First-principles data

Formula & Case & Theory & Remark & Result \\
\hline
SnO2 glass & reaction Sn-O + H2 → Sn-H + H-O of one molecule with one Sn-O bond, search over bonds of this kind, lowest result & PBE0-D3(BJ) on r2SCAN+rVV10 geometries & the same calculation in r2SCAN+rVV10 missed its lab check on reaction energies; a learned potential made the glass; the search is unsure in glasses with a metal; reducing the cations instead may be far more favourable; the attacked bond doesn't fully break & energy of reaction from the separated gas molecule and glass, negative when energetically favored -0.85 eV \\
H2* dissociation to 2 H* on NiSi2(111) (Si-terminated, 9.5 Cl/nm² precoverage) & lateral cell area: 1.15 nm² & RPBE//rev-vdW-DF2 & not checked against measurements; the surface itself rearranges & surface reaction energy ΔE, each adsorbate in its own cell 0.08 eV \\
reaction SiH4* + Cl* → SiH3* + HCl* on Si-terminated PtSi(011) (axes b < a < c) precovered with 6.3 Cl per nm² & lateral cell area: 1.58 nm² & optB88-vdW//rev-vdW-DF2 & not checked against measurements; the layer rearranges into a higher form than its reference, and a lower one may exist; the surface itself rearranges & surface reaction energy ΔE, each adsorbate in its own cell 0.03 eV \\
the reaction CH3OH* → CH2OH* + H* on Ir(211) precovered with 12.8 F per nm² & 1.09 nm² cell & RPBE//rev-vdW-DF2 & not checked against measurements & surface reaction energy ΔE, each adsorbate in its own cell 0.55 eV \\
reaction Rh(EtCp)(chd)* + H* → Rh(chd)* + EtCpH* on Rh(211) & EtCpH: 1-ethylcyclopentadiene, chd: 1,3-cyclohexadiene & r2SCAN+rVV10//rev-vdW-DF2 & this method puts whole depositions too far uphill; an adsorbate's ring lies on the surface, and has nearly left its metal; the slab's lower magnetic state isn't used & surface reaction energy ΔE, each adsorbate in its own cell -1.30 eV \\
(100) germanium with a 2×1 dimer reconstruction and every dimer atom singly Br-terminated & etch step (*Ge)GeBr3 + Cl2(g) → *GeCl + GeBr3Cl(g) (Cl2 breaking the last Ge-Ge back bond; once the site has reacted with 2 Br2), 1.28 nm² slab model & RPBE//r2SCAN+rVV10 & not checked against measurements; includes the strain of a crowded layer; may include the relief of strain in an etched pit & relative energy of the separated products (separated reactants = 0) -4.78 eV \\
Al(CH3)3Cl* → Al(CH3)3* + Cl* on the Al-terminated NiAl(100) surface & - & r2SCAN+rVV10//rev-vdW-DF2 & this method puts whole depositions too far uphill; a bond is so stretched that an adsorbate may be little more than its pieces & surface reaction energy ΔE, each adsorbate in its own cell -0.23 eV \\
Ta(110) with 4.9 Cl per nm² on its terrace & etch step *TaOCl + *Cl → TaOCl2(g) (the Ta is an adatom, and takes Cl from the terrace), 1.23 nm² cell & RPBE//r2SCAN+rVV10 & not checked against measurements; the open-shell product is less sure & reaction energy with the separated products as the final state 3.24 eV; energy change on desorption of the gaseous product 2.74 eV \\
Al(CH3O)(CH3)(ads) → Al(CH3)(ads) + CH3O(ads) on Al-terminated ZrAl3-type ZrAl3(110) & - & r2SCAN+rVV10//rev-vdW-DF2 & this method puts whole depositions too far uphill & surface reaction energy ΔE, each adsorbate in its own cell 0.08 eV \\
reaction Rh(Me-amd)(CO)* → Rh(Me-amd)* + CO* on Si-terminated MnP-type RhSi(011) (axes b < a < c) precovered with 15.2 Si per nm² & 1.58 nm² cell, Me-amd: N,N'-dimethylacetamidinate & r2SCAN+rVV10//rev-vdW-DF2 & this method puts whole depositions too far uphill; the surface itself rearranges; an adsorbed state may be short-lived & surface reaction energy ΔE, each adsorbate in its own cell 0.65 eV \\
reaction HfH(cyclo[CCHCHCHCH])Cp(NH)Cl* → HfHCp(NH)Cl* + cyclo[CCHCHCHCH]* on Hf/N-terminated HfN(100) & - & optB88-vdW//rev-vdW-DF2 & this method puts whole depositions too far uphill & surface reaction energy ΔE, each adsorbate in its own cell 0.58 eV \\
bare InAs(110) & etch step SF4(g) → 2 F (each on 1 In) + SF2 (on 1 As) (SF4 breaking its S-F bond), 1.57 nm² cell & HSE06-D3(BJ)//r2SCAN+rVV10 & not checked against measurements & ΔE from the separated reactants to the product -1.18 eV \\
CH3CH2I* → CH2CH2I* + H* on Pt(111) & - & RPBE//rev-vdW-DF2 & not checked against measurements & surface reaction energy ΔE, each adsorbate in its own cell 0.30 eV \\
hydroxylated wurtzite ZnO(10-10), with 3.0 terminal OH, 3.0 bridging OH and 3.0 H2O per nm² & reaction O-H* + Si2Cl6 → O-Si(SiCl3)Cl2* + HCl (first ligand exchange; SiCl3 = trichlorosilyl), 1.34 nm² cell & r2SCAN+rVV10 & not checked against measurements & reaction energy after desorption of the gaseous product, relative to the separated reactants -0.91 eV; E(adsorbed products) − E(separated reactants), before desorption -1.15 eV; ΔE_des of the gaseous product 0.24 eV \\
formation of Al(CH3CH(CH2)CH3)* and CH2CHCH2* from Al(CH3CH(CH2)CH3)(CH2CHCH2)* on the Ni2Al3(10-11) surface terminated by aluminum & - & rev-vdW-DF2 & this method puts whole depositions too far uphill & surface reaction energy ΔE, each adsorbate in its own cell -0.64 eV \\
reaction Hf(CH3O)* → Hf* + CH3O* on Si-terminated HfSi(210) (axes b < c < a) & - & r2SCAN+rVV10//rev-vdW-DF2 & this method puts whole depositions too far uphill & surface reaction energy ΔE, each adsorbate in its own cell 1.16 eV \\
AlHI* → AlI* + H* on Al/Cu-terminated θ-CuAl2(101) & - & r2SCAN+rVV10//rev-vdW-DF2 & this method puts whole depositions too far uphill & surface reaction energy ΔE, each adsorbate in its own cell -0.35 eV \\
surface dissociation step COOH* + * → CO2* + H* on Si/Ti-terminated Ti5Si3(0001) & - & r2SCAN+rVV10//rev-vdW-DF2 & not checked against measurements; run without spin, with rev-vdW-DF2's change with spin added; the program warned about an electronic state & surface reaction energy ΔE, each adsorbate in its own cell -1.76 eV \\
Cl loss from SiCl4* to give SiCl3* and Cl* on the Si-terminated (110) facet of Mo3Si already carrying 5.9 Si adatoms per nm² & lateral cell area: 1.35 nm² & r2SCAN+rVV10//rev-vdW-DF2 & not checked against measurements & surface reaction energy ΔE, each adsorbate in its own cell 0.19 eV \\
a-SiOₓ (x = 1.75, Si40O70 model) & reaction Si-Si + H2 → Si-H + H-Si of one molecule with one Si-Si bond, reacting bond 2.37 Å, picked for a low TS and a low product, attacked Si CN = 3 O + 1 Si, leaving Si CN = 3 O + 1 Si, angles to the bond 107°/110°/112° & rev-vdW-DF2 on r2SCAN+rVV10 geometries & the same calculation in r2SCAN+rVV10 missed its lab check on reaction energies; the glass is a bond-switching model & energy of reaction from the separated gas molecule and glass, negative when energetically favored 0.00 eV \\
five-coordinate site of ScF3(100) & ligand transfer F* + AlCl(CH3)2 → CH3* + AlFCl(CH3), which hands CH3 to a top Sc atom (originally bonded to 5 F; already with 2 CH3 in place of as many F), A = 1.62 nm² per surface cell & HSE06-D3(BJ)//r2SCAN+rVV10 & not checked against measurements; other bonds change too; the product has a lower form & ΔE_r from isolated reactants to desorbed products 1.54 eV; energy change on desorption of the gaseous product 1.29 eV \\
H-terminated AlN(0001) apart from the reaction site & reaction In(CH3)3(g) + NH2* → NH(In(CH3)2)* + CH4(g) (exchange with a surface group; the two bonds swap partners) at a surface Al atom, 75% H coverage of the top-layer atoms, H bonded to a neighbouring Al, lateral cell area 1.00 nm² & RPBE//r2SCAN+rVV10 & not checked against measurements; other bonds change too; the surface rearranged as it relaxed & reaction energy after desorption of the gaseous product, relative to the separated reactants -1.29 eV; E(adsorbed products) − E(separated reactants), before desorption -1.19 eV; ΔE_des of the gaseous product -0.10 eV \\
Si4O5N2 glass & reaction Si-N + H2 → Si-H + H-N of one molecule with one Si-N bond, for one typical Si–N bond of length 1.73 Å, Si bound to 2 O and 2 N, departing N bound to 3 Si, Si–N–Si angles of 131° and 131° to this bond & r2SCAN+rVV10 & this method missed its lab check on reaction energies; a learned potential made the glass; the attacked bond doesn't fully break & energy of reaction from the separated gas molecule and glass, negative when energetically favored 1.50 eV \\
the reaction Cu(cyclo[CCHCHCHCH])* → Cu* + cyclo[CCHCHCHCH]* on Al/Cu-terminated η2-CuAl(001) (axes b < c < a) & - & rev-vdW-DF2 & this method puts whole depositions too far uphill & surface reaction energy ΔE, each adsorbate in its own cell 0.02 eV \\